We ran Boltzmann equation in r2SCAN+rVV10 on silicon monotelluride [Cmc2$_1$, No. 36] and found that its off-diagonal share of the lattice thermal conductivity at 300 K from r2SCAN Boltzmann transport is 0.25 %, its κ$_L$ anisotropy (max/min) at 300 K from the r²SCAN phonon BTE is 8.81, its lowest directional κ$_L$ at 300 K (r2SCAN, phonon BTE) is 1.58 W m⁻¹ K⁻¹, its r2SCAN BTE mode-averaged phonon linewidth normalized by frequency at 300 K is 0.77 % and its orientation-averaged phonon thermal conductivity at 300 K from r²SCAN Boltzmann transport calculations is 9.56 W m⁻¹ K⁻¹.
We ran Boltzmann equation in r2SCAN on lutetium scandium oxide [P6$_3$cm, No. 185] and found that its off-diagonal share of the lattice thermal conductivity at 300 K from r2SCAN Boltzmann transport is 7.40 %, its κ$_L$ anisotropy (max/min) at 300 K from the r²SCAN phonon BTE is 1.17, its lowest directional κ$_L$ at 300 K (r2SCAN, phonon BTE) is 8.13 W m⁻¹ K⁻¹, its r2SCAN BTE mode-averaged phonon linewidth normalized by frequency at 300 K is 1.99 % and its avg. lattice thermal conductivity (LTC) at 300 K with the r2SCAN meta-GGA is 9 W m⁻¹ K⁻¹. When LuScO3 (cubic sesquioxide, Ia-3) is measured, the thermal conductivity is 3.9 W/(m K) (single crystal, undoped).
When NaMg4P3 [R-3m] is calculated with Boltzmann equation in r2SCAN+rVV10, the off-diagonal share of the lattice thermal conductivity at 300 K from r2SCAN Boltzmann transport is 11.40 %, the κ$_L$ anisotropy (max/min) at 300 K from the r²SCAN phonon BTE is 2.09, the lowest directional κ$_L$ at 300 K (r2SCAN, phonon BTE) is 1.63 W m⁻¹ K⁻¹, the r2SCAN BTE mode-averaged phonon linewidth normalized by frequency at 300 K is 5.20 % and the orientation-averaged phonon thermal conductivity at 300 K from r²SCAN Boltzmann transport calculations is 2.82 W m⁻¹ K⁻¹.
When KAlSb$_4$ [Pnma, No. 62] is calculated with Boltzmann equation in r2SCAN+rVV10, the off-diagonal share of the lattice thermal conductivity at 300 K from r2SCAN Boltzmann transport is 4.88 %, the κ$_L$ anisotropy (max/min) at 300 K from the r²SCAN phonon BTE is 4.17, the lowest directional κ$_L$ at 300 K (r2SCAN, phonon BTE) is 0.79 W m⁻¹ K⁻¹, the r2SCAN BTE mode-averaged phonon linewidth normalized by frequency at 300 K is 1.42 % and the mean phonon thermal conductivity κ$_{ph}$ at 300 K calculated using r2SCAN with van der Waals corrections is 1.64 W m⁻¹ K⁻¹.
When Rb2Li2SiO4 [P-1] is calculated with Boltzmann equation in r2SCAN, the off-diagonal share of the lattice thermal conductivity at 300 K from r2SCAN Boltzmann transport is 23.00 %, the κ$_L$ anisotropy (max/min) at 300 K from the r²SCAN phonon BTE is 1.50, the r2SCAN phonon thermal conductivity κ$_{ph}$ in the direction of poorest heat conduction at 300 K is 1.02 W m⁻¹ K⁻¹, the r2SCAN BTE mode-averaged phonon linewidth normalized by frequency at 300 K is 3.90 % and the orientation-averaged phonon thermal conductivity at 300 K from r²SCAN Boltzmann transport calculations is 1.32 W m⁻¹ K⁻¹.
When NaMg2F5 [Cmcm] is calculated with Boltzmann equation in r2SCAN, the off-diagonal share of the lattice thermal conductivity at 300 K from r2SCAN Boltzmann transport is 15.82 %, the κ$_L$ anisotropy (max/min) at 300 K from the r²SCAN phonon BTE is 1.53, the lowest directional κ$_L$ at 300 K (r2SCAN, phonon BTE) is 3.82 W m⁻¹ K⁻¹, the r2SCAN BTE mode-averaged phonon linewidth normalized by frequency at 300 K is 3.51 % and the avg. lattice thermal conductivity (LTC) at 300 K with the r2SCAN meta-GGA is 4.8 W m⁻¹ K⁻¹.
When orthorhombic PdS2 [Pbca] is calculated with Boltzmann equation in r2SCAN+rVV10, the off-diagonal share of the lattice thermal conductivity at 300 K from r2SCAN Boltzmann transport is 0.26 %, the κ$_L$ anisotropy (max/min) at 300 K from the r²SCAN phonon BTE is 11.62, the lowest directional κ$_L$ at 300 K (r2SCAN, phonon BTE) is 2.96 W m⁻¹ K⁻¹, the r2SCAN BTE mode-averaged phonon linewidth normalized by frequency at 300 K is 0.57 % and the mean phonon thermal conductivity κ$_{ph}$ at 300 K calculated using r2SCAN with van der Waals corrections is 22.5 W m⁻¹ K⁻¹.
We ran Boltzmann equation in r2SCAN+rVV10 on Al$_4$SiC$_4$ [P6$_3$mc, No. 186] and found that its off-diagonal share of the lattice thermal conductivity at 300 K from r2SCAN Boltzmann transport is 1.09 %, its κ$_L$ anisotropy (max/min) at 300 K from the r²SCAN phonon BTE is 1.62, its lowest directional κ$_L$ at 300 K (r2SCAN, phonon BTE) is 20.79 W m⁻¹ K⁻¹, its r2SCAN BTE mode-averaged phonon linewidth normalized by frequency at 300 K is 0.87 % and its mean phonon thermal conductivity κ$_{ph}$ at 300 K calculated using r2SCAN with van der Waals corrections is 29.3 W m⁻¹ K⁻¹.
We ran Boltzmann equation in r2SCAN on Sr3Ge2O7 [I4/mmm] and found that its off-diagonal share of the lattice thermal conductivity at 300 K from r2SCAN Boltzmann transport is 7.00 %, its κ$_L$ anisotropy (max/min) at 300 K from the r²SCAN phonon BTE is 1.75, its lowest directional κ$_L$ at 300 K (r2SCAN, phonon BTE) is 5.18 W m⁻¹ K⁻¹, its r2SCAN BTE mode-averaged phonon linewidth normalized by frequency at 300 K is 2.50 % and its avg. lattice thermal conductivity (LTC) at 300 K with the r2SCAN meta-GGA is 7.78 W m⁻¹ K⁻¹.
When rhombohedral C60 polymer (carbon) is calculated with Boltzmann equation in r2SCAN+rVV10, the off-diagonal share of the lattice thermal conductivity at 300 K from r2SCAN Boltzmann transport is 0.20 %, the r2SCAN BTE mode-averaged phonon linewidth normalized by frequency at 300 K is 0.13 % and the orientation-averaged phonon thermal conductivity at 300 K from r²SCAN Boltzmann transport calculations is 143.40 W m⁻¹ K⁻¹. In the lab, C (diamond, Fd-3m) shows a thermal conductivity of 2000 W/(m K) (type I).
When La$_3$SbN$_2$ [Pmmn, No. 59] is calculated with Boltzmann equation in r2SCAN, the off-diagonal share of the lattice thermal conductivity at 300 K from r2SCAN Boltzmann transport is 5.32 %, the κ$_L$ anisotropy (max/min) at 300 K from the r²SCAN phonon BTE is 1.24, the lowest directional κ$_L$ at 300 K (r2SCAN, phonon BTE) is 3.01 W m⁻¹ K⁻¹, the r2SCAN BTE mode-averaged phonon linewidth normalized by frequency at 300 K is 1.97 % and the orientation-averaged phonon thermal conductivity at 300 K from r²SCAN Boltzmann transport calculations is 3.28 W m⁻¹ K⁻¹.
When Mg$_2$SnGeAs$_4$ [I$\bar{4}$, No. 82] is calculated with Boltzmann equation in r2SCAN, the off-diagonal share of the lattice thermal conductivity at 300 K from r2SCAN Boltzmann transport is 1.00 %, the κ$_L$ anisotropy (max/min) at 300 K from the r²SCAN phonon BTE is 1.05, the lowest directional κ$_L$ at 300 K (r2SCAN, phonon BTE) is 13.27 W m⁻¹ K⁻¹, the r2SCAN BTE mode-averaged phonon linewidth normalized by frequency at 300 K is 0.70 % and the orientation-averaged phonon thermal conductivity at 300 K from r²SCAN Boltzmann transport calculations is 13.50 W m⁻¹ K⁻¹.
When Gd$_4$Ga$_2$O$_9$ [P2$_1$/c, No. 14] is calculated with Boltzmann equation in r2SCAN, the off-diagonal share of the lattice thermal conductivity at 300 K from r2SCAN Boltzmann transport is 20.24 % and the average frequency-normalised phonon broadening at 300 K at the r2SCAN level is 3.3 %.
When ordered MgSe$_{0.5}$S$_{0.5}$ [P$\bar{4}$m2, No. 115] is calculated with Boltzmann equation in r2SCAN+rVV10, the off-diagonal share of the lattice thermal conductivity at 300 K from r2SCAN Boltzmann transport is 0.00 %, the κ$_L$ anisotropy (max/min) at 300 K from the r²SCAN phonon BTE is 1.28, the lowest directional κ$_L$ at 300 K (r2SCAN, phonon BTE) is 16.52 W m⁻¹ K⁻¹, the r2SCAN BTE mode-averaged phonon linewidth normalized by frequency at 300 K is 0.70 % and the orientation-averaged phonon thermal conductivity at 300 K from r²SCAN Boltzmann transport calculations is 19.60 W m⁻¹ K⁻¹.
We ran Boltzmann equation in r2SCAN on Cu2ZnSiS4 [Pmn21] and found that its off-diagonal share of the lattice thermal conductivity at 300 K from r2SCAN Boltzmann transport is 2.09 %, its κ$_L$ anisotropy (max/min) at 300 K from the r²SCAN phonon BTE is 1.32, its lowest directional κ$_L$ at 300 K (r2SCAN, phonon BTE) is 6.52 W m⁻¹ K⁻¹, its r2SCAN BTE mode-averaged phonon linewidth normalized by frequency at 300 K is 2.32 % and its avg. lattice thermal conductivity (LTC) at 300 K with the r2SCAN meta-GGA is 7.57 W m⁻¹ K⁻¹.
We ran Boltzmann equation in r2SCAN on V$_8$O [P4$_2$/mnm, No. 136] and found that its off-diagonal share of the lattice thermal conductivity at 300 K from r2SCAN Boltzmann transport is 1.34 % and its average frequency-normalised phonon broadening at 300 K at the r2SCAN level is 0.3 %.